Compound & Space group & Theory & Result \\
\hline
Sr$_2$Pt$_3$InSi$_4$ & P-4m2, tetragonal & r2SCAN meta-GGA & ħω_p (intraband, unscreened) 4.95 eV; smallest principal Drude plasma energy ħω_p 3.72 eV; ħω of the lowest plasmon 15.31 eV; negative of the ratio of the real to the imaginary part of the permittivity at 633 nm 0.44; absorptance averaged over the solar spectrum in the opaque limit 42 %; daylight transmission at 10 nm thickness 40 % \\
La$_2$NiPt$_6$Ge & C2/m, monoclinic & r2SCAN meta-GGA & ħω_p (intraband, unscreened) 2.94 eV; smallest principal Drude plasma energy ħω_p 2.72 eV; ħω of the lowest plasmon 21.83 eV; negative of the ratio of the real to the imaginary part of the permittivity at 633 nm 0.02; absorptance averaged over the solar spectrum in the opaque limit 42 %; daylight transmission at 10 nm thickness 19 % \\
PdAu & Pmma & r2SCAN meta-GGA & ħω_p (intraband, unscreened) 5.50 eV; smallest principal Drude plasma energy ħω_p 4.98 eV; ħω of the lowest plasmon 23.01 eV; negative of the ratio of the real to the imaginary part of the permittivity at 633 nm 0.32; absorptance averaged over the solar spectrum in the opaque limit 37 %; daylight transmission at 10 nm thickness 28 % \\
LiNdGe$_2$ & Pnma, orthorhombic & r2SCAN meta-GGA & ħω_p (intraband, unscreened) 2.57 eV; smallest principal Drude plasma energy ħω_p 1.93 eV; ħω of the lowest plasmon 14.79 eV; absorptance averaged over the solar spectrum in the opaque limit 53 %; daylight transmission at 10 nm thickness 27 %; hyperbolic bandwidth 0.00 eV \\
TaNb$_6$Sb & Amm2, orthorhombic & r2SCAN meta-GGA & ħω_p (intraband, unscreened) 3.80 eV; smallest principal Drude plasma energy ħω_p 3.14 eV; ħω of the lowest plasmon 20.86 eV; negative of the ratio of the real to the imaginary part of the permittivity at 633 nm 0.19; absorptance averaged over the solar spectrum in the opaque limit 37 %; daylight transmission at 10 nm thickness 21 % \\
Sc6Au2CO & Fm-3m & r2SCAN meta-GGA & ħω_p (intraband, unscreened) 2.20 eV; ħω of the lowest plasmon 12.75 eV; absorptance averaged over the solar spectrum in the opaque limit 56 %; daylight transmission at 10 nm thickness 30 %; average interband ε₂ between 800 and 2500 nm 17 \\
Nb$_4$Mo$_{11}$B$_{20}$ & Immm, orthorhombic & r2SCAN meta-GGA & ħω_p (intraband, unscreened) 5.37 eV; smallest principal Drude plasma energy ħω_p 4.23 eV; negative of the ratio of the real to the imaginary part of the permittivity at 633 nm 0.67; absorptance averaged over the solar spectrum in the opaque limit 31 %; daylight transmission at 10 nm thickness 23 %; hyperbolic bandwidth 0.00 eV \\
Hf3Ti & P63/mmc & r2SCAN meta-GGA & ħω_p (intraband, unscreened) 3.87 eV; ħω of the lowest plasmon 16.56 eV; absorptance averaged over the solar spectrum in the opaque limit 42 %; daylight transmission at 10 nm thickness 17 %; hyperbolic bandwidth 0.00 eV; average interband ε₂ between 800 and 2500 nm 34 \\